SiOCH model surface of methylated a-SiO$_{2}$ (2.8 Si-CH$_{3}$/nm², 1.4 OH/nm²), trimethoxy(phenyl)silane adsorbed, in-plane cell area 1.45 nm²
functional: transition-state theory on ωB97M-V//r2SCAN+rVV10
remark: not checked against measurements; one patch of a glass that a learned potential made; the slab may have a lower form
k$_{B}$ T² d ln k$_{des}$/dT for molecular desorption at 250 °C: 1.11 eV
log10 of the rate constant for non-dissociative desorption in s⁻¹ at 150 °C: 6.4
log10 of the rate constant for non-dissociative desorption in s⁻¹ at 250 °C: 9.0
log10 of the rate constant for non-dissociative desorption in s⁻¹ at 350 °C: 10.7
log10 of the rate constant for non-dissociative desorption in s⁻¹ at 450 °C: 11.9

clean tungsten (110) surface, tricarbonyl(cycloheptatriene)molybdenum adsorbed on a full inhibitor layer of aniline (bound by aniline → C6H6N* + ½ H2; 2.0 per nm²), in-plane cell area 1.48 nm²
functional: transition-state theory on r2SCAN+rVV10
remark: not checked against measurements; with estimated vibrations
k$_{B}$ T² d ln k$_{des}$/dT for molecular desorption at 250 °C: 1.45 eV
log10(A$_{des}$ / s⁻¹) for molecular desorption at 250 °C: 21.6
log10 of the rate constant for non-dissociative desorption in s⁻¹ at 150 °C: 4.3
log10 of the rate constant for non-dissociative desorption in s⁻¹ at 250 °C: 7.6
log10 of the rate constant for non-dissociative desorption in s⁻¹ at 350 °C: 9.9

OH-terminated amorphous Al$_{2}$O$_{3}$ (7.2 OH nm⁻²), tetrakis(tert-butoxo)hafnium adsorbed, in-plane cell area 2.22 nm²
functional: transition-state theory on optB88-vdW//r2SCAN+rVV10
remark: not checked against measurements; includes a surface proton's move; one patch of a glass that a learned potential made; the slab has a lower form
k$_{B}$ T² d ln k$_{des}$/dT for molecular desorption at 250 °C: 2.19 eV
log10 of the rate constant for non-dissociative desorption in s⁻¹ at 150 °C: -1.2
log10 of the rate constant for non-dissociative desorption in s⁻¹ at 250 °C: 3.8
log10 of the rate constant for non-dissociative desorption in s⁻¹ at 350 °C: 7.2
log10 of the rate constant for non-dissociative desorption in s⁻¹ at 450 °C: 9.6

a-Si$_{3}$N$_{4}$ with 4.3 NH$_{2}$/nm² and 4.3 NH/nm², bis(ethylcyclopentadienyl)ruthenium adsorbed on a full inhibitor layer of hexafluoroacetylacetone (enol) (bound by Hhfac + NH2* → C5HO2F6* + NH3; 1.7 per nm²), less one molecule per cell,, in-plane cell area 1.16 nm²
functional: transition-state theory on optB88-vdW//r2SCAN+rVV10
remark: not checked against measurements; one patch of a glass that a learned potential made; the slab has a lower form; with estimated vibrations
k$_{B}$ T² d ln k$_{des}$/dT for molecular desorption at 250 °C: 1.38 eV
log10 of the rate constant for non-dissociative desorption in s⁻¹ at 150 °C: 1.8
log10 of the rate constant for non-dissociative desorption in s⁻¹ at 250 °C: 5.0
log10 of the rate constant for non-dissociative desorption in s⁻¹ at 350 °C: 7.1